An In atom (neighbours O at 2.15, 2.16, 2.18, 2.23 and 2.45 Å; H at 1.82 Å; nearest metal Zn at 3.06 Å; 1.82 Å from the defect) at an O vacancy holding one H (charge -1; as H on metal; the missing O was bonded to 3 In; nearest metals In at 1.7 Å, In at 1.9 Å, In at 2.3 Å, Zn at 3.0 Å and In at 3.8 Å) in amorphous indium-zinc oxide (5:1 In:Zn) was studied in HSE06 ΔSCF on r²SCAN geometries (remark: not checked against measurements; a learned potential made the glass; it may ionize in a larger cell; metals trap two of the electrons, and in HSE06 such forms are almost never as stable as charge +1; without the cell's charged background, about 0.2 eV higher per unit of positive charge), where its core-level In 3d binding-energy shift (relative to its element's mean in the defect-free film) equals -0.36 eV.

Within r²SCAN ΔSCF, an In atom (neighbours O at 2.11, 2.11, 2.12, 2.14, 2.20 and 2.38 Å; nearest metal Zn at 3.03 Å) in amorphous In-Ga-Zn-O (In:Ga:Zn = 1:2:1) (no defects, quench #7) (remark: not checked against measurements; a learned potential made the glass) is found to have a core-level In 3d binding-energy shift (relative to its element's mean in the defect-free film) of -0.38 eV.

Within r²SCAN ΔSCF, an In atom (neighbours O at 2.10, 2.11, 2.15, 2.29 and 2.42 Å; H at 1.90 Å; nearest metal In at 3.15 Å; 1.9 Å from the defect) at an O vacancy holding two H (charge 0; as two H on metals; the missing O was bonded to 2 In and 2 Zn; nearest metals In at 2.2 Å, In at 2.2 Å, Zn at 2.4 Å, Zn at 3.1 Å and Zn at 3.1 Å) in amorphous In-Ga-Zn oxide (In:Ga:Zn = 2:1:3) (remark: not checked against measurements; a learned potential made the glass) is found to have a core-level In 3d binding-energy shift (relative to its element's mean in the defect-free film) of -0.34 eV.

An In atom (with a share of the trapped electrons; neighbours O at 2.16, 2.22, 2.23 and 2.34 Å; nearest metal Zn at 2.61 Å; 1.88 Å from the defect) at an O vacancy with one H 3.6 Å away (charge -1; as H on metal; the missing O was bonded to 2 In and 1 Ga; the metals nearest to the vacant site are Zn at 1.5 Å, In at 1.9 Å, Zn at 2.1 Å, Zn at 2.6 Å and Ga at 3.0 Å) in amorphous InGaZnO4 (cooled at 270 K/ps) was studied in r²SCAN ΔSCF (remark: not checked against measurements; a learned potential made the glass; metals trap two of the electrons, and in HSE06 such forms are almost never as stable as charge +1; includes a lasting rearrangement of the glass; without the cell's charged background, about 0.2 eV higher per unit of positive charge), where its core-level In 3d binding-energy shift (relative to its element's mean in the defect-free film) equals -0.10 eV.